1. Na3As-type Na3P: DFT-LDA me* 0.08 m_e
2. C5PbSi4 in I-4: PET-OMAD-S+D3(BJ) (machine-learned potential) lowest zone-center optical phonon frequency (negative if imaginary) 175.7 cm^-1, isotropic average of the lattice thermal conductivity tensor at 300 K 106.0 W/m·K, basal-plane (⊥ c) lattice thermal conductivity at T = 300 K 106.5 W/m·K, c-axis lattice thermal conductivity at 300 K 104.9 W/m·K, isotropic average of the lattice thermal conductivity tensor at 300 K in the absence of isotopic disorder 111.8 W/m·K
3. Ag4CuIn3 in P-6m2: HSEsol (remark: doubtful) density of states within about 0.2 eV of the Fermi energy 0.318 states/eV per atom
4. Mg2S4SeZn3 in Imm2: WC ΔEf -1.02 eV per atom
5. Ru5Rh in P-62m: GGA-PBEsol calculated energy gap 0.00 eV
6. Al2Pd in Fm-3m, (001) in-plane biaxial strain of +1.2%: HSE density of states within about 0.2 eV of the Fermi energy 0.331 states/eV per atom, Fermi-surface average of vF 12.34 10⁵ m/s, strain energy per atom 2.181 meV per atom, average in-plane normal stress (+ tensile, − compressive) 1.758 GPa
7. wolframite-type MoNiO4, (010) biaxial strain, ε∥ = +2%, ε⊥ = 0: HSE (remark: not the ground state) net magnetization 0.33 μ_B/atom
8. Ag3AsSe4 in P-43m, -1.6% biaxial strain in the (111) plane: GGA-PBEsol average volume per atom 24.9 A^3/atom
9. CaCuPtSi2 in I-4m2, (001) in-plane biaxial strain of -1.2%: vdW-DF3-opt1 average volume per atom 16.4 A^3/atom
10. In3P3S3Tl2 in Pm: r²SCAN calculated energy gap 0.63 eV
11. CdN2W in P63/mmc: GAM density of states within about 0.2 eV of the Fermi energy 0.192 states/eV per atom
12. Hf2Ni3Pt3Zn3Zr in Imm2: HSE12s (remark: doubtful: the cell and its end members may not have kept one structure) HfPtNiZn–ZrPtNiZn mixing energy (F-43m endmembers as reference) 0.101 meV per atom
13. Sn2CdO2Cl2 in C2/m: r²SCAN+rVV10 ΔEf -1.39 eV per atom
14. F2KRb in R-3m: HSE average volume per atom 21.2 A^3/atom
15. SrMgPtGe2 in I-4m2: r²SCAN resistivity ρ at 300 K 19.5 μΩ cm
16. HfSeTe in P3m1: vdW-DF3-opt1 density of states within about 0.4 eV of the Fermi energy 0.252 states/eV per atom